Crystal, System, Method, Remark, Segregation energy from a substitutional site in bulk NiAl (negative if bound) (most stable site) [eV]
Σ3 (112)[1-10] symmetric tilt CSL boundary in CsCl-type NiAl with Ni substituted by S, one solute atom per 0.80 nm², RPBE, not checked against measurements, -0.63